* monoclinic As2Se3 (space group P21/c, No. 14), gallium substitutional on arsenic, on the 4e site with 3 Se neighbours at a mean 2.42 Å: r²SCAN+rVV10 Bader charge on Ga for defect charge state q = 0 1.04 e, Bader charge on Ga for defect charge state q = -2 0.53 e
* GaF3(01-12) slab with one more GaF3 unit, added Ga atom (originally bonded to 6 F) carrying 1 acac (the surface has 1 F fewer), 2.01 nm² cell: r²SCAN+rVV10 atomic charge of Ga from Bader analysis 2.16 e, summed ligand Bader charge -0.52 e, Δz of the Ga atom (positive outward) -0.09 Å, shortest gallium–surface bond length 1.90 Å, Nb(Ga–surface), remaining 4
* tetragonal perovskite PbTiO3, gallium substitutional on lead: DFT-r2SCAN Bader charge on Ga for defect charge state q = +1 1.92 e, Bader charge on Ga for defect charge state q = -1 0.81 e
* GaN(0001), with three Cl for every four top Ga atoms, top Ga atom (originally bonded to 3 N and 2 Cl) carrying 1 CH3 (the surface has 1 Cl fewer), 1.05 nm² cell: r²SCAN+rVV10 (remark: the polar slab has an unscreened field) atomic charge of Ga from Bader analysis 1.52 e, summed ligand Bader charge -0.36 e, Δz of the Ga atom (positive outward) 0.12 Å, shortest gallium–surface bond length 1.98 Å, Nb(Ga–surface), remaining 3
* 1T-HfS2, gallium substitutional on hafnium: r²SCAN+rVV10 Bader charge on Ga for defect charge state q = +1 1.34 e, Bader charge on Ga for defect charge state q = -1 1.40 e
* 3C-SiC, gallium substitutional on silicon: DFT-r2SCAN Bader charge on Ga for defect charge state q = -1 1.31 e
* ZnTe, gallium substitutional on zinc: r²SCAN+rVV10 (remark: this charge state isn't settled) Bader charge on Ga for defect charge state q = +1 0.74 e, Bader charge on Ga for defect charge state q = -1 0.35 e
* clean β-Ga2O3(010), top Ga atom (originally bonded to 3 O) carrying 2 HCOO (the surface has 2 H on its O atoms), 1.37 nm² cell: r²SCAN+rVV10 (remark: a state may be metastable; the surface is metastable, as it has a lower form) atomic charge of Ga from Bader analysis 1.97 e, summed ligand Bader charge -1.36 e, Δz of the Ga atom (positive outward) 0.28 Å, shortest gallium–surface bond length 1.79 Å, Nb(Ga–surface), remaining 2
* alpha-AlF3 (space group R-3c), Ga on Al's site: DFT-r2SCAN Bader charge on Ga for defect charge state q = 0 2.27 e, Bader charge on Ga for defect charge state q = -2 0.95 e
* AlSb, gallium substitutional on aluminum: r²SCAN+rVV10 Bader charge on Ga for defect charge state q = 0 0.41 e
* InAl7N8 (space group Cm, No. 8), gallium substitutional on indium, an ordered alloy: DFT-r2SCAN Bader charge on Ga for defect charge state q = 0 1.66 e
* 2H-WSe2 (space group P63/mmc, No. 194), gallium substitutional on tungsten: r²SCAN+rVV10 (remark: this charge state isn't settled) Bader charge on Ga for defect charge state q = -1 1.08 e
* clean (110) InP, reaction Ga (adatom) + In (top layer) → Ga (top layer) + In (adatom) (incorporation of an adatom), 1.47 nm² cell: r²SCAN+rVV10 (remark: charges from the smooth valence density) Bader charge of the Ga atom (as an adatom) 0.36 e, Bader charge of the Ga atom (in the top layer) 0.79 e
* zinc-blende InP (space group F-43m), Ga on In's site: r²SCAN+rVV10 Bader charge on Ga for defect charge state q = 0 0.94 e